First-principles data

According to HSE06@PBE, the (100) surface of Zr2O2STe in P21 (11.6 Å thick layer) has an electron affinity (EA) of 3.7 eV.
According to HSEsol, the (010) surface of gamma-CsPbI3 (4.9 Å thick layer) has an electron affinity (EA) of 2.9 eV.